Ti2AgB2 (Cmmm) by HSE06 -> average volume per atom 12 Å3/atom
tetragonal La2PtCuN (P4/mmm, #123) by HSE06 (remark: without LO-TO splitting) -> highest Γ-point phonon frequency 657 cm-1
tetragonal Ti2Ag2NiCuZn2 (P-4m2, #115) by LDA -> DOS near EF (about ±0.2 eV) 0.688 states/eV per atom
hexagonal MgYCu2 (P63/mmc, #194) by AM05+SOC -> DOS near EF (about ±0.2 eV) 0.761 states/eV per atom
B2 CoAl (Pm-3m) by r2SCAN -> average volume per atom 11 Å3/atom
trigonal TiNb5Al2C4 (P3m1, #156) by r2SCAN -> phonon-limited in-plane resistivity ρab at 300 K 38.59 μΩ·cm, phonon resistivity ρph parallel to c at T = 300 K 159.8 μΩ·cm, λe-ph 0.501, conduction-electron mean free path at 300 K 5.268 nm
rhombohedral Pb4CdSTe4 (R3m, #160) by r2SCAN (remark: doubtful) -> CBM effective mass 0.16 m0
trigonal Hf2PtS4Se2 (P3m1, #156) by MACE-MPA-0+D3(BJ) (machine-learned potential) -> Hill-averaged shear modulus GH 25.10 GPa, aggregate Young's modulus Y (VRH) 61.90 GPa, elastic modulus C11 135.9 GPa, elastic modulus C12 34.70 GPa, elastic modulus C13 14.26 GPa, elastic modulus C33 33.47 GPa